Simulation summary

Crystal & Space group & System & Theory & Remark & Result \\
\hline
Ir(211) with adsorbed CHC(O)O & - & - & rev-vdW-DF2 & this method missed its lab check & E_form (ref. CH4(g), H2O(g), H2(g)) 2.37 eV \\
gas-phase reaction SiCl3(CH2CH2CH3) + Si(OOH)(OSiH3)3 → Si(OSiH3)3(OOSiCl2(CH2CH2CH3)) + HCl & - & second reactant: a molecular model of a hydroperoxide; surface modeled: silica & ωB97X-D3(BJ) & - & length of the reacting Si–Cl bond in the first reactant 2.04 Å; Mayer bond order of the reacting Si-Cl bond in the first reactant 1.20; q_Hirshfeld(Si) in the first reactant 0.36 e; length of the hydrogen–oxygen bond that reacts in the second reactant 0.97 Å; BO_Mayer(H–O) of the reacting bond in reactant 2 0.96 \\
bare TiN(100) & - & reaction Ru(tmm)(CO)3 → Ru(tmm)(CO)2* + CO* (Ru(tmm)(CO)3 = tricarbonyl(trimethylenemethane)ruthenium) at a full inhibitor layer of pyridine (bound by pyridine → C5H4N* + ½ H2; 4.5 per nm²), 1.78 nm² cell & r²SCAN+rVV10 & not checked against measurements; an unconfirmed saddle; its electronic state is in doubt; the top may be a constrained point on the way into the layer & saddle-point energy relative to the isolated reactants 1.42 eV; Ea from the adsorbed state 1.84 eV; shift of the transition-state energy by the inhibitor, inhibited less uninhibited surface, each at its best site 2.19 eV \\
substitutional NO on the Se site in a freestanding 2H-MoSe2 monolayer & - & - & dielectric-dependent range-separated hybrid r²SCAN & the same atoms are lower as another defect; such values missed their lab check & (0/+1) thermodynamic transition level above the valence band edge 0.33 eV; (0/+1) thermodynamic transition level below the conduction band edge 2.10 eV; (+1/0) charge transition level relative to the vacuum level -5.65 eV; (-1/0) thermodynamic transition level above the valence band edge 1.35 eV; (-1/0) thermodynamic transition level below the conduction band edge 1.09 eV; (0/-1) charge transition level relative to the vacuum level -4.64 eV \\
a shorted capacitor of polar (Pca21) Hf0.5Zr0.5O2 (001) between Mo(110) electrodes & - & 8 cation planes thick, ordered alloy, at -2% biaxial strain, bcc Mo strained to fit the film, abrupt single-domain model, polarization counted from cubic fluorite & TASK on r²SCAN+rVV10 geometries & not checked against measurements & electric field across the film thickness (negative when opposing the polarisation) 0.5 MV/cm \\
3C-SiC & F-43m & Al on Si's site, charge -1, no free-carrier scattering, 1e20 defects/cm³ & r²SCAN + T-matrix and Boltzmann transport & this method missed its lab check on dopants that give free carriers; the defect's scattering is probably a little low & avg. phonon-defect relaxation rate 1/τ_def (f = 2 THz) 0.011 ns⁻¹; avg. phonon-defect relaxation rate 1/τ_def (f = 3 THz) 0.051 ns⁻¹; avg. phonon-defect relaxation rate 1/τ_def (f = 4 THz) 0.18 ns⁻¹; avg. phonon-defect relaxation rate 1/τ_def (f = 6 THz) 1.6 ns⁻¹; avg. phonon-defect relaxation rate 1/τ_def (f = 8 THz) 13 ns⁻¹; avg. phonon-defect relaxation rate 1/τ_def (f = 12 THz) 18 ns⁻¹ \\
t-Hf0.5Zr0.5O2:Y (P42/nmc) with 6.25% Y on the cation sublattice and 1.56% charge-compensating V_O on the O sublattice & - & lattice-matched to the polar phase's (111) plane under +2% biaxial strain, own minimum-energy orientation, cation disorder from a single Hf15Zr15Y2O63 SQS & r²SCAN+rVV10 & not checked against measurements; the tetragonal cell is distorted, and is tetragonal only on average & mean optical dielectric constant 4.82 \\
HfZrO4 & Pc & interstitial Mn, an ordered alloy, in the lowest form on its migration path & PBEsol & a rival form or path lies close; not checked against measurements & relaxation volume at charge +3, Fermi level at the top of the valence band 13.0 Å³; relaxation volume (charge state +3, electron reservoir at the CBM) 19.8 Å³ \\
Si(100)-p(2×2) (clean, buckled dimers) & - & N atom (bonded to 2 C and Ti; one of 2 alike) of intact adsorbed Ti(NMe2)4, coverage = 0.85/nm2 & r²SCAN ΔSCF on r²SCAN+rVV10 geometries & not checked against measurements; partly dissociated, with a bond stretched by over 18% & ΔEB(N 1s) relative to N bound to 2 C and Ti in TDMAT vapor 0.27 eV; initial-state part of the N 1s shift (relative to N bonded to 2 C and Ti in gaseous Ti(NMe2)4) 2.09 eV; final-state (screening) part of the N 1s shift (relative to N bonded to 2 C and Ti in gaseous Ti(NMe2)4) -1.82 eV \\
gas-phase reaction Si(CH3)3(N(C(CH3)(NCH3))(CH3)) → CH3NC(CH3)NCH2 + SiH(CH3)3 & - & - & CCSD(T)//PBE0-D3(BJ) & the same calculation in ωB97M-V missed its lab check on main-group barriers & single-step activation enthalpy at 298 K 310.0 kJ mol⁻¹ \\
the reaction CpH* → (Cp)* + H* on Mo(111) & - & - & harmonic transition-state theory on RPBE//rev-vdW-DF2 & - & log10 k_fwd (s⁻¹) at 200 °C 8.9; log10 k_fwd (s⁻¹) at 300 °C 9.6; log10 k_fwd (s⁻¹) at 400 °C 10.2; common logarithm of the rate constant of the back reaction in s⁻¹ per site, at 300 °C and unit coverages 1.2; log10 of the reactive sticking coefficient at 300 °C -0.1 \\
Al2O3 on InGa3Zn2O8 (both amorphous) & - & Ga atom (bonded to 4 O at 1.86 to 1.93 Å; 2.0 Å from the defect's centre; 0.9 Å into the amorphous Al2O3 from the interface) at an O vacancy with added 2 H (charge +2; 0.9 Å into the amorphous InGa3Zn2O8 from the interface) in a stack & HSE06 ΔSCF & atoms' shifts narrowly missed their lab check; one small model of the interface; includes a wider rearrangement of the stack & XPS binding-energy shift of Ga 2p from the same atom's defect-free value 0.27 eV \\